Computed values

With r2SCAN ΔSCF on r2SCAN+rVV10 geometries, we obtain for an O atom (in C4H12NO3Si; bonded to 2 O; accepting an H bond from O) of the adsorbed product of the step O-SiH2(NEt2)* + O3 → O-SiH2(NEtCHMe-OOOH)* (earlier: SiH2(NEt2)2 binds at O-H and loses NEt2 as HNEt2) on hydroxylated α-cristobalite SiO₂(101) (single silanols, 4.9 OH/nm²) (surface coverage 0.61 nm⁻²) (remark: its lab check passed, but had no case like this; the product may have lower forms) an O 1s initial-state shift vs. the substrate line of 3.38 eV.
Calculations on a surface O atom (bonded to 3 La, and to Al of the adsorbate; 0.3 Å below the adsorbate-free surface's top heavy atom; one of 2 alike) beside the adsorbed product of the step O-H* + O-AlMe(OiPr)* → (O)2Al(OiPr)* + CH4 (earlier: AlMe2(OiPr) monomer binds at O-H and loses Me as CH4) on hydroxylated hexagonal La₂O₃(0001) surface at a coverage of 10.0 OH nm⁻² (surface coverage 0.83 nm⁻²) with r2SCAN ΔSCF on r2SCAN+rVV10 geometries (remark: its lab check passed, but had no case like this; one of several forms of this termination; the surface is metastable, as it has a lower form; the substrate's O line converged slowly; the product may have lower forms) yield an O 1s initial-state shift vs. the substrate line of 0.01 eV.